DFT results

## C6H3I2NSe3 [P-1], +3% axial strain along [010] at fixed cross-section
rVV10 results
strain energy per atom: 0.949 meV/atom
uniaxial normal stress (compression negative): 0.530 GPa

## CuPdCa2P2 [P-6m2], (0001)-plane biaxial strain: -1%
PET-OMAD-S (machine-learned potential) results
strain energy per atom: 2.867 meV/atom
average of the two in-plane principal stresses (tension taken as positive): -2.481 GPa

## Ni3Tl2Se4 [Fmmm], sheared by +2.4% between the [010] and [100] axes
DFT (PBEsol) results
remark: doubtful: it relaxed to a cell whose proportions differ from the given one's by over 8%
strain energy per atom: 0.606 meV/atom
σ_shear: 0.391 GPa

## In2B2PAs3 [Cm], +0.75% biaxial strain in the (010) plane
r2SCAN meta-GGA results
strain energy per atom: 1.262 meV/atom
average of the two in-plane principal stresses (tension taken as positive): 1.425 GPa